{"compound": "tetragonal barium calcium manganese oxide (BaCaMn2O6)", "space_group": "P4/mmm, no. 123", "method": "PBE", "remark": "not the ground state", "mean atomic volume [A^3/atom]": 11}
{"compound": "orthorhombic lead tin titanium oxide (Pb2SnTiO6)", "space_group": "Pmm2, no. 25", "method": "LAK", "remark": "doubtful", "directional harmonic mean hole mass ⟨1/m_h*⟩⁻¹ [m₀]": 0.718}
{"compound": "trigonal ordered Ge0.25Si0.75", "space_group": "P3m1, no. 156", "system": "(0001) biaxial strain, ε = -1.2%", "method": "Tersoff (force field)", "mean atomic volume [A^3/atom]": 20}
{"compound": "orthorhombic ordered Sn0.5Si0.5O2", "space_group": "Cmmm, no. 65", "system": "(001) in-plane biaxial strain of -1.5%, no out-of-plane cell relaxation", "method": "rigid-ion Morse (force field)", "strain energy per atom [meV per atom]": 9.071, "mean in-plane stress (negative in compression) [GPa]": -9.959}
{"compound": "trigonal GaIn2As2Sb", "space_group": "P-3m1, no. 164", "system": "(0001) biaxial strain, ε = -1.6%", "method": "PBE", "remark": "without LO-TO splitting", "highest-frequency Γ mode without LO–TO splitting [cm⁻¹]": 129}
{"compound": "monoclinic indium gallium aluminum oxide (InGaAl2O6)", "space_group": "Cm, no. 8", "method": "PBEsol", "formation energy per atom [eV per atom]": -2.4}
{"compound": "monoclinic iridium platinum nickel silicide (IrPt2NiSi4)", "space_group": "Pm, no. 6", "system": "(100) biaxial strain, ε = -3%", "method": "PET-OMat-S (machine-learned potential)", "mean atomic volume [A^3/atom]": 14}
{"compound": "monoclinic ordered Ga0.75Al0.25N", "space_group": "Pm, no. 6", "method": "PBEsol", "directional harmonic mean hole mass ⟨1/m_h*⟩⁻¹ [m₀]": 0.573, "Hill-averaged shear modulus G_H [GPa]": 109.5, "Young's modulus (Voigt–Reuss–Hill average) [GPa]": 276.1, "Voigt-Reuss-Hill Poisson ratio ν_VRH": 0.260, "hardness (Vickers, empirical estimate) [GPa]": 16.54}
{"compound": "Rb2AuGaBr6", "space_group": "Fm-3m", "method": "PBE", "remark": "doubtful: it includes the strain energy of another functional's geometry", "formation energy per atom [eV per atom]": -1.1}
{"compound": "orthorhombic ordered In0.5Ga0.5Se", "space_group": "I222, no. 23", "system": "(001) biaxial strain, ε = -0.75%", "method": "r2SCAN", "calculated minimum direct band gap [eV]": 0.191}
{"compound": "tetragonal TaVFe2 intermetallic", "space_group": "P4/mmm, no. 123", "method": "PBEsol", "DOS within ~0.2 eV of E_F [states/eV per atom]": 0.977, "mean Fermi speed [10⁵ m/s]": 2.689, "spin polarization ratio near the Fermi energy [%]": -14.05, "maximum local spin moment [μ_B]": 0.235}
{"compound": "Mn3Co6Ga2Si", "space_group": "I4/mmm", "system": "+0.5% biaxial strain in the (001) plane", "method": "PBEsol", "DOS within ~0.4 eV of E_F [states/eV per atom]": 0.497, "spin polarization ratio near the Fermi energy [%]": 67.24, "maximum local spin moment [μ_B]": 2.804, "strain energy per atom [meV per atom]": 0.471, "mean in-plane stress (negative in compression) [GPa]": 1.268}